Simulation summary

| Formula | Symmetry | Theory | Result |
|---|---|---|---|
| K3Y3PuS8 | R-3m | r2SCAN+rVV10 | magnetisation 0.11 T |
| Sc2NiGa3 | Cm | DFT-r2SCAN | colour CIELAB (L*) 75; colour CIELAB (a*) 2; colour CIELAB (b*) -2; colour CIELAB (C*) 3 |